Computed values

Al2CuMg in Cmcm by TASK (remark: not checked against measurements) => ballistic conductance per area (across the (001) plane) 0.677 ×10¹⁵ S/m², ballistic conductance per area (across the (100) plane) 0.600 ×10¹⁵ S/m², ballistic conductance per area (across the (010) plane) 0.487 ×10¹⁵ S/m², ballistic conductance per area (across the (110) plane) 0.598 ×10¹⁵ S/m², ballistic conductance per area (across the (101) plane) 0.652 ×10¹⁵ S/m², ballistic conductance per area (across the (011) plane) 0.641 ×10¹⁵ S/m²
LuRhGe in Pnma, geometry optimized at the r²SCAN level, axis convention b < a < c by LAK => ballistic conductance per area (across the (111) plane) 0.333 ×10¹⁵ S/m²
TaIr in Pmma, r2SCAN-relaxed structure, b < c < a by HSE => ballistic conductance per area (across the (001) plane) 0.707 ×10¹⁵ S/m², ballistic conductance per area (across the (100) plane) 0.610 ×10¹⁵ S/m², ballistic conductance per area (across the (010) plane) 0.955 ×10¹⁵ S/m², ballistic conductance per area (across the (110) plane) 0.953 ×10¹⁵ S/m², ballistic conductance per area (across the (101) plane) 0.707 ×10¹⁵ S/m², ballistic conductance per area (across the (011) plane) 0.957 ×10¹⁵ S/m²
B2 AuZn in Pm-3m by r²SCAN (remark: not checked against measurements; the lattice has imaginary phonons at 295 K in one or more functionals) => ballistic conductance per area (across the (001) plane) 0.911 ×10¹⁵ S/m², ballistic conductance per area (across the (110) plane) 0.892 ×10¹⁵ S/m², ballistic conductance per area (across the (111) plane) 0.928 ×10¹⁵ S/m², ballistic conductance per area (mean over all planes) 0.905 ×10¹⁵ S/m²